Simulation summary

adsorbate-free W(110), surface W atom (bonded to 10 W, and to 2 C of the adsorbate; 0.2 Å above the adsorbate-free surface's top heavy atom) beside intact adsorbed HfCp(NMe2)3, coverage 0.88 per nm²
functional: RPBE ΔSCF on r2SCAN+rVV10 geometries
remark: its lab check passed, but had no case like this; partly dissociated, with a bond stretched by over 18%
W 4f7/2 core-level binding energy (CLBE, Fermi-level reference, aligned to one measured peak): 31.50 eV
tungsten 4f7/2 core-electron binding energy shift (ΔCEBE) from the same level in the substrate: 0.11 eV